Sb₉Te [No. 166]; r²SCAN+D4; density: 6.72 g/cm³; energy above competing phases: 54 meV/atom; states at Fermi level: 0.47 per eV per atom
KSn2Ge3 [Amm2]; r2SCAN; density: 4.80 g/cm³; energy above competing phases: 53 meV/atom; cohesive energy: 3.25 eV/atom; states at Fermi level: 0.28 per eV per atom
CrTe₃O₁₂ [No. 4]; r²SCAN+rVV10; density: 5.36 g/cm³; energy above competing phases: 30 meV/atom; cohesive energy: 3.99 eV/atom
HgV₂O₆ (mercury(II) metavanadate) [No. 12]; r²SCAN+U; density: 5.84 g/cm³; energy above competing phases: -13 meV/atom
GaNi₂Si [No. 11]; PBEsol; density: 7.23 g/cm³; energy above competing phases: 62 meV/atom; states at Fermi level: 0.30 per eV per atom
Ta₃U [No. 225]; r²SCAN+rVV10; density: 17.33 g/cm³; energy above competing phases: 196 meV/atom; cohesive energy: 7.57 eV/atom; states at Fermi level: 0.88 per eV per atom
Ga₅Rh₄K [No. 129]; r²SCAN+rVV10; density: 6.93 g/cm³; energy above competing phases: 99 meV/atom; cohesive energy: 4.47 eV/atom; states at Fermi level: 0.36 per eV per atom
NbMg₂Na₃O₆ [No. 12]; PBEsol; density: 3.87 g/cm³; energy above competing phases: 19 meV/atom